Simulation summary

With G0W0+BSE, we obtain for BaMg2O3 [Immm] (at 12 GPa) a binding energy of the lowest direct exciton of 0.591 eV and a refractive index at 589 nm with excitons of 1.976.

Calculations on monoclinic Sr3MoO6 [C2/m, monoclinic] with HSE06+BSE yield a binding energy of the lowest direct exciton of 1.401 eV and an energy of the lowest bright exciton of 3.000 eV.

Calculations on Ca2NCl [P63/mmc] with G0W0+BSE yield a binding energy of the lowest direct exciton of 0.721 eV, an energy of the lowest bright exciton of 3.175 eV and a refractive index at 589 nm with excitons of 2.226.

Calculations on scheelite-type CaMoO4 [I41/a] (+1% biaxial strain in the (110) plane) with HSE06+BSE yield a binding energy of the lowest direct exciton of 1.448 eV, an energy of the lowest bright exciton of 3.951 eV and a refractive index at 589 nm with excitons of 2.069. As measured, unstrained CaMoO4 (powellite, tetragonal, I41/a) has a refractive index of 1.974 (at 589 nm).

With HSE06+BSE, we obtain for monoclinic SiC3O8 [C2, monoclinic] a binding energy of the lowest direct exciton of 1.712 eV, an energy of the lowest bright exciton of 7.958 eV and a refractive index at 589 nm with excitons of 1.773.

With HSE06+BSE, we obtain for rhombohedral BaSc2HfO6 [R3, rhombohedral] a binding energy of the lowest direct exciton of 0.772 eV, an energy of the lowest bright exciton of 5.240 eV and a refractive index at 589 nm with excitons of 2.218.

With HSE06+BSE, we obtain for monoclinic Lu2Ti2O7 [C2/m, monoclinic] ([001] axis strained by +3%, remaining dimensions unchanged) (remark: doubtful) a binding energy of the lowest direct exciton of 1.126 eV, an energy of the lowest bright exciton of 4.433 eV and a refractive index at 589 nm with excitons of 2.082.

Calculations on NaCl (+2.4% biaxial (110) strain at constant perpendicular cell length) with G0W0+BSE yield a binding energy of the lowest direct exciton of 0.881 eV, an energy of the lowest bright exciton of 6.987 eV and a refractive index at 589 nm with excitons of 1.656. As measured, unstrained NaCl (Fm-3m) has an exciton binding energy of 0.8 eV (single crystal, n=1 Frenkel exciton). As measured, unstrained NaCl (rock salt, Fm-3m) has a refractive index of 1.52 (at 2000 nm).